{"formula": "Al2RuO5", "sg": "Cmcm", "xc": "r2SCAN meta-GGA", "net magnetic moment μ [μB/atom]": 0.00}
{"formula": "Li4ZnBeO4", "sg": "I-42m", "xc": "HSE06 hybrid DFT", "theoretical band gap [eV]": 5.84}
{"formula": "Co2Si3", "sg": "Pcca", "xc": "r2SCAN meta-GGA", "ΔH_f [eV per atom]": -0.19}
{"formula": "Ti2Fe3Al", "sg": "P63/mmc", "case": "(11-22) surface", "xc": "r2SCAN meta-GGA", "surface energy per unit area [J/m²]": 2.40}
{"formula": "NbSiO4", "sg": "P1", "case": "no spin", "xc": "r2SCAN meta-GGA", "theoretical band gap [eV]": 0.79}
{"formula": "ZrTi2Nb", "sg": "P6/mmm", "xc": "r2SCAN meta-GGA", "maximum magnetic moment on an individual atom [μ_B]": 0.72, "spontaneous magnetization [T]": 0.00, "magnitude of the spin polarisation of the Fermi-level density of states [%]": 0.00}
{"formula": "ZrNbCo4Sn2", "sg": "P4/mmm", "case": "double counting: fixed, bands: r2scan, kelvin: 600", "xc": "r²SCAN+DMFT at 600 K with a fixed double counting", "magnetic-ion contribution to the states at the poorer edge of the DMFT gap (0 if there is no gap or a wide band sets it) [%]": 0.00}
{"formula": "CaAgSi", "sg": "Imm2", "xc": "r2SCAN meta-GGA", "ΔH_f [eV per atom]": -0.44}
{"formula": "BaZrSe3", "sg": "Pnma", "xc": "an optimally tuned hybrid (PBE-based, with a spin-orbit correction)", "excess of the minimum direct energy gap over E_g as predicted by the optimally tuned hybrid [eV]": 0.00}
{"formula": "Al2IrO6", "sg": "P-31c", "case": "(0001) surface plane", "xc": "r2SCAN meta-GGA", "remark": "may be polar", "surface energy per unit area [J/m²]": 1.23}
{"formula": "Pb3CdZn2O6(OH)6", "sg": "Pnc2", "xc": "HSE06 hybrid DFT", "theoretical SOC-corrected band gap [eV]": 1.60}
{"formula": "Sr3LaWN5", "sg": "P21", "xc": "r2SCAN meta-GGA", "density [g/cc]": 5.35, "cohesive energy per atom [eV per atom]": 5.15}
{"formula": "Ag5(HF2)2F8", "sg": "C2/m", "xc": "r2SCAN meta-GGA", "incompressibility [GPa]": 39}
{"formula": "CuZr2MoN4", "sg": "C2", "xc": "r2SCAN meta-GGA", "ΔH_f [eV per atom]": -1.12}
{"formula": "Li2CoP4O12", "sg": "Pbcn", "xc": "HSE06 hybrid DFT", "average volume per atom [Å³ per atom]": 12.2}
{"formula": "Cu4AuPO4", "sg": "I4/m", "xc": "r²SCAN+rVV10", "net magnetic moment μ [μB/atom]": 0.00}
{"formula": "Ta3FeRu4", "sg": "Pbam", "xc": "r2SCAN meta-GGA", "average volume per atom [Å³ per atom]": 15.0}
{"formula": "orthorhombic MnFeP", "sg": "Pnma", "xc": "r2SCAN meta-GGA", "density [g/cc]": 6.78, "E_hull (compound itself excluded from the hull) [meV per atom]": 36, "cohesive energy per atom [eV per atom]": 4.26, "DOS at E_F [per eV per atom]": 0.19}
{"formula": "Cr3GeC", "sg": "Cmcm", "xc": "DFT (PBEsol)", "maximum magnetic moment on an individual atom [μ_B]": 0.87, "spontaneous magnetization [T]": 0.00, "magnitude of the spin polarisation of the Fermi-level density of states [%]": 0.00, "energy of the lowest non-ferromagnetic order relative to the ferromagnetic state [meV per magnetic atom]": -14}
{"formula": "Sc2GaP", "sg": "Cmcm", "xc": "HSE06 hybrid DFT", "theoretical band gap [eV]": 0.00}
{"formula": "CaMn2GeN4", "sg": "Cmmm", "xc": "r2SCAN meta-GGA", "net magnetic moment μ [μB/atom]": 0.00}
{"formula": "CaMg2Pd", "sg": "Cmcm", "xc": "r2SCAN meta-GGA", "average volume per atom [Å³ per atom]": 23.1}
{"formula": "YZn2MoO6", "sg": "Pca21", "xc": "r2SCAN meta-GGA", "remark": "the magnetic order is undecided", "net magnetic moment μ [μB/atom]": 0.10}
{"formula": "Mg13Sn3B7", "sg": "P-3", "xc": "r2SCAN meta-GGA", "density [g/cc]": 3.18, "cohesive energy per atom [eV per atom]": 3.35, "DOS at E_F [per eV per atom]": 0.244}